{"formula": "CsDySb2Te5", "sg": "No. 62", "case": "(100) surface", "xc": "DFT-r2SCAN", "E_surf [J/m^2]": 0.26}
{"formula": "AlO3Tl", "sg": "No. 62", "case": "(120) surface", "xc": "DFT-r2SCAN", "E_surf [J/m^2]": 1.24}
{"formula": "C9MgSi9", "sg": "No. 156", "case": "(10-11) surface", "xc": "DFT-PBEsol", "remark": "may be polar", "E_surf [J/m^2]": 3.44}
{"formula": "K2Li4Lu4O9", "sg": "No. 12", "case": "(20-1) surface", "xc": "DFT-r2SCAN", "E_surf [J/m^2]": 1.03}
{"formula": "BO3Rh", "sg": "No. 182", "case": "(10-11) surface", "xc": "DFT-r2SCAN", "E_surf [J/m^2]": 1.62}
{"formula": "K3GaO3", "sg": "P63/m", "case": "(0001) surface", "xc": "DFT-r2SCAN", "E_surf [J/m^2]": 0.22}
{"formula": "HfO6Pb2Ti", "sg": "No. 160", "case": "(2-1-13) surface", "xc": "DFT-r2SCAN", "E_surf [J/m^2]": 1.03}
{"formula": "AlW3", "sg": "No. 225", "case": "(211) surface", "xc": "DFT-r2SCAN", "E_surf [J/m^2]": 2.83}
{"formula": "PdPt4S5", "sg": "No. 84", "case": "(312) surface", "xc": "DFT-r2SCAN", "E_surf [J/m^2]": 1.07}
{"formula": "B2 InTe", "case": "(100) surface", "xc": "r2SCAN+rVV10", "remark": "perhaps lowered by a distortion", "E_surf [J/m^2]": 0.20}
{"formula": "SbP", "sg": "Cmc21", "case": "(010) surface", "xc": "r2SCAN+D4", "E_surf [J/m^2]": 0.22}
{"formula": "Be2CaPt2", "sg": "No. 139", "case": "(103) surface", "xc": "DFT-r2SCAN", "remark": "perhaps lowered by a distortion", "E_surf [J/m^2]": 1.18}
{"formula": "Br4Cl2GeHf", "sg": "No. 1", "case": "(010) surface", "xc": "DFT-r2SCAN", "E_surf [J/m^2]": 0.10}
{"formula": "ZnSi3P2", "sg": "Cmc21", "case": "(110) surface", "xc": "DFT-r2SCAN", "E_surf [J/m^2]": 0.75}
{"formula": "MnNi2Ge3", "sg": "Pnma", "case": "(120) surface", "xc": "DFT-r2SCAN", "E_surf [J/m^2]": 1.24}
{"formula": "GeHgS4Zn", "sg": "No. 82", "case": "(112) surface", "xc": "DFT-r2SCAN", "E_surf [J/m^2]": 0.47}
{"formula": "Na2BiSbSe4", "sg": "P21/c", "case": "(10-1) surface", "xc": "DFT-r2SCAN", "E_surf [J/m^2]": 0.28}
{"formula": "GaPt4Zn3", "sg": "No. 47", "case": "(301) surface", "xc": "r2SCAN+rVV10", "E_surf [J/m^2]": 1.62}
{"formula": "CsHf6O13Rb", "sg": "No. 8", "case": "(110) surface", "xc": "DFT-r2SCAN", "E_surf [J/m^2]": 0.93}
{"formula": "Bi2Nd", "sg": "No. 63", "case": "(131) surface", "xc": "r2SCAN+rVV10", "E_surf [J/m^2]": 0.64}
{"formula": "N2NbTi", "sg": "No. 194", "case": "(10-10) surface", "xc": "DFT-r2SCAN", "E_surf [J/m^2]": 2.05}
{"formula": "AgGaP4SiSn", "sg": "No. 82", "case": "(121) surface", "xc": "DFT-r2SCAN", "E_surf [J/m^2]": 0.80}
{"formula": "MoZn2", "sg": "No. 194", "case": "(11-20) surface", "xc": "DFT-r2SCAN", "E_surf [J/m^2]": 1.88}
{"formula": "Ga4In4Te19Tl2", "sg": "No. 81", "case": "(210) surface", "xc": "DFT-r2SCAN", "E_surf [J/m^2]": 0.22}
{"formula": "AlCo6Ge", "sg": "No. 123", "case": "(100) surface", "xc": "DFT-r2SCAN", "E_surf [J/m^2]": 1.96}
{"formula": "chalcopyrite N2SnZn", "sg": "No. 122", "case": "(211) surface", "xc": "DFT-r2SCAN", "remark": "may be polar", "E_surf [J/m^2]": 1.86}
{"formula": "F4Nb", "sg": "No. 139", "case": "(001) surface", "xc": "r2SCAN+rVV10", "E_surf [J/m^2]": 0.23}
{"formula": "orthorhombic SiS2", "sg": "Ibam", "case": "(120) surface", "xc": "r2SCAN+rVV10", "E_surf [J/m^2]": 0.12}
{"formula": "Cl2Cs2F2Pb", "sg": "No. 139", "case": "(116) surface", "xc": "r2SCAN+rVV10", "E_surf [J/m^2]": 0.26}
{"formula": "AcGaN2", "sg": "No. 19", "case": "(110) surface", "xc": "DFT-r2SCAN", "E_surf [J/m^2]": 1.01}
{"formula": "WC-type BRu", "case": "(11-20) surface", "xc": "DFT-r2SCAN", "E_surf [J/m^2]": 3.12}
{"formula": "AlGeNi", "sg": "No. 216", "case": "(100) surface, no spin", "xc": "DFT-r2SCAN", "E_surf [J/m^2]": 1.84}